DFT results

DFT (r2SCAN) run on MgPd3Au4 [C222] finished: resistivity times mean free path along worst axis = 13.6 ×10⁻¹⁶ Ω m²
DFT (r2SCAN) run on BaSr4Pd2 [Ima2] finished: resistivity times mean free path along worst axis = 77.3 ×10⁻¹⁶ Ω m²
DFT (r2SCAN) run on YbNaSe₂ [No. 166] finished: resistivity times mean free path along worst axis = 442 ×10⁻¹⁶ Ω m²
DFT (r2SCAN) run on Sn₂IrTi₈ [No. 71] finished: resistivity times mean free path along worst axis = 54.7 ×10⁻¹⁶ Ω m²
DFT (r2SCAN) run on InPt₂Mg₄Ge [No. 187] finished: resistivity times mean free path along worst axis = 229 ×10⁻¹⁶ Ω m²
DFT (r2SCAN) run on Co₅CrP [No. 123] finished: resistivity times mean free path along worst axis = 18.7 ×10⁻¹⁶ Ω m², spin polarisation of current = -20 %
DFT (r2SCAN) run on ordered Pd₃In₁.₅Ga₀.₅ [No. 11] finished: resistivity times mean free path along worst axis = 16.5 ×10⁻¹⁶ Ω m²
DFT (r2SCAN) run on CaPd4Cu2 [I4/mmm] finished: resistivity times mean free path along worst axis = 21.8 ×10⁻¹⁶ Ω m²
r2SCAN+U run on In₃Mn₅O₁₂ [No. 1] finished: resistivity times mean free path along worst axis = 227 ×10⁻¹⁶ Ω m², spin polarisation of current = 100 %
DFT (r2SCAN) run on ScNi5P2 [Immm] finished: resistivity times mean free path along worst axis = 18.3 ×10⁻¹⁶ Ω m², spin polarisation of current = 45 %
DFT (r2SCAN) run on GaCrTi₂ [No. 123] finished: resistivity times mean free path along worst axis = 169 ×10⁻¹⁶ Ω m²
r2SCAN+rVV10 run on Cs₁₂O₃Cl₅ [No. 189] finished: resistivity times mean free path along worst axis = 638 ×10⁻¹⁶ Ω m², spin polarisation of current = -82 %
DFT (r2SCAN) run on Mo₆VTi [No. 123] finished: resistivity times mean free path along worst axis = 8.23 ×10⁻¹⁶ Ω m²
DFT (r2SCAN) run on LaPdGa4 [Cmcm] finished: resistivity times mean free path along worst axis = 24.9 ×10⁻¹⁶ Ω m²
DFT (r2SCAN) run on Ru₅WHf₂B₂ [No. 127] finished: resistivity times mean free path along worst axis = 50.7 ×10⁻¹⁶ Ω m²
DFT (r2SCAN) run on Pt₂YbB [No. 180] finished: resistivity times mean free path along worst axis = 30.0 ×10⁻¹⁶ Ω m², spin polarisation of current = 24 %
r2SCAN+rVV10 run on AuLa₅Te₄ [No. 87] finished: resistivity times mean free path along worst axis = 107 ×10⁻¹⁶ Ω m²
DFT (r2SCAN) run on PtZrMg₂ [No. 63] finished: resistivity times mean free path along worst axis = 19.9 ×10⁻¹⁶ Ω m²
DFT (r2SCAN) run on Zn₂La₂Ge [No. 12] finished: resistivity times mean free path along worst axis = 83.3 ×10⁻¹⁶ Ω m²
DFT (r2SCAN) run on Zn₂NiMn [No. 139] finished: resistivity times mean free path along worst axis = 10.6 ×10⁻¹⁶ Ω m², spin polarisation of current = 53 %
r2SCAN+rVV10 run on BiY₂As [No. 194] finished: resistivity times mean free path along worst axis = 95.7 ×10⁻¹⁶ Ω m²
DFT (r2SCAN) run on GaCu₃Y₂ [No. 44] finished: resistivity times mean free path along worst axis = 15.0 ×10⁻¹⁶ Ω m²
DFT (r2SCAN) run on RhNi₂La₈ [No. 12] finished: resistivity times mean free path along worst axis = 34.4 ×10⁻¹⁶ Ω m², spin polarisation of current = 3 %
DFT (r2SCAN) run on Ga₄Au₃RhSr₂ [No. 115] finished: resistivity times mean free path along worst axis = 45.8 ×10⁻¹⁶ Ω m²
DFT (r2SCAN) run on Ga₃IrNi₂ [No. 123] finished: resistivity times mean free path along worst axis = 12.5 ×10⁻¹⁶ Ω m²
DFT (r2SCAN) run on ZnCuCoZr₂ [No. 11] finished: resistivity times mean free path along worst axis = 31.6 ×10⁻¹⁶ Ω m²
DFT (r2SCAN) run on AuSb₂As [No. 166] finished: resistivity times mean free path along worst axis = 8.61 ×10⁻¹⁶ Ω m²
DFT (r2SCAN) run on Au₆MgCa₂ [No. 164] finished: resistivity times mean free path along worst axis = 25.9 ×10⁻¹⁶ Ω m²
DFT (r2SCAN) run on AlAg₂Sc₆ [No. 71] finished: resistivity times mean free path along worst axis = 33.1 ×10⁻¹⁶ Ω m², spin polarisation of current = 19 %
DFT (r2SCAN) run on U₂As [No. 11] finished: resistivity times mean free path along worst axis = 39.8 ×10⁻¹⁶ Ω m², spin polarisation of current = -2 %
DFT (r2SCAN) run on Rh₄ZrLa₂Sb₃ [No. 115] finished: resistivity times mean free path along worst axis = 57.2 ×10⁻¹⁶ Ω m²
DFT (r2SCAN) run on Ni₉MnLa₂ [No. 123] finished: resistivity times mean free path along worst axis = 30.8 ×10⁻¹⁶ Ω m², spin polarisation of current = 8 %